Calculated properties

* AlZn3Sr2Si4 (space group P-4m2, no. 115): r2SCAN nearest-neighbour Zn–Si distance 2.47 angstrom, nearest-neighbour Al–Si distance 2.57 angstrom, nearest-neighbour Sr–Zn distance 3.28 angstrom
* CsPSeS2 (space group Immm, no. 71): r2SCAN+rVV10 average electron effective mass 1.20 m_e
* Mn12YC6 (space group R-3m, no. 166): r2SCAN net magnetization 0.0 μB per atom
* Cu(IO3)2·2H2O (space group P2_1/c, no. 14): r2SCAN+rVV10 I quadrupolar coupling constant C_Q (absolute value) 916 MHz, highest I NQR frequency 274 MHz
* silver indium selenide (space group R3m, no. 160): r2SCAN+rVV10 free-carrier plasma frequency 1.14 eV, Fermi velocity v_F (rms) 2.68 ×10⁵ m/s, ρλ 115 ×10⁻¹⁶ Ω m², ħω_p,min 0.64 eV, maximum plasma frequency 1.32 eV, ρ × λ (best axis) 86.3 ×10⁻¹⁶ Ω m²
* SrRuSi2 (space group P21/m): r2SCAN ε_1 at 633 nm 5.6, ε″(633 nm) 13
* PtPrF7 (space group P2_1/c, no. 14): r2SCAN elastic constant C11 92.8 GPa, elastic constant C12 27.1 GPa, elastic constant C13 43.4 GPa, elastic constant C22 48.7 GPa, elastic constant C23 36.3 GPa, elastic constant C33 80.3 GPa
* Ti2ON2 (space group P1, no. 1): HSE06 calculated band gap 2.0 eV
* Au4Ag4Cu (space group I4/mmm, no. 139): r2SCAN DOS(E_F) 0.25 per eV per atom
* AlRuFeNb (space group F-43m, no. 216): r2SCAN per-atom electron population of the occupied Nb(4d) states 4.1, niobium 4d band centre (filled states only, valence band top at zero) -3.17 eV, per-atom electron population of the occupied Fe(3d) states 7.0, iron 3d band centre (filled states only, valence band top at zero) -1.58 eV, per-atom electron population of the occupied Ru(4d) states 7.4, ruthenium 4d band centre (filled states only, valence band top at zero) -2.94 eV
* SnIr5Y2Si2 (space group P4/mbm, no. 127): r2SCAN (ρλ)_max (worst transport axis) 62.7 ×10⁻¹⁶ Ω m²
* AuCoNa2H6 (space group P-3m1, no. 164): r2SCAN nearest-neighbour Co–H distance 1.54 angstrom, nearest-neighbour Au–H distance 2.12 angstrom, nearest-neighbour Na–H distance 2.40 angstrom
* PtNi5 (space group P-62m, no. 189): r2SCAN formation enthalpy 0.0 eV atom⁻¹
* MnTlIBr2 (space group P2_1/m, no. 11): r2SCAN+U+rVV10 calculated band gap 3.2 eV
* Ag2PtY5 (space group Pbam, no. 55): r2SCAN nearest-neighbour Y–Pt distance 2.72 angstrom, nearest-neighbour Y–Ag distance 2.93 angstrom
* OsRuEuP2 (space group I-4m2, no. 119): r2SCAN on-site magnetic moment m_Eu 6.79 μ_B, on-site magnetic moment m_Ru -0.04 μ_B, on-site magnetic moment m_Os -0.03 μ_B